compound; case; theory; remark; segregation energy from the same sort of site in bulk NiAl (negative if bound) (most stable site) [eV]
W substituting for Ni at the Σ3 (111)[1-10] symmetric tilt grain boundary in CsCl-type NiAl; 1.76 solute atoms per nm²; DFT (r2SCAN); not checked against measurements; -0.38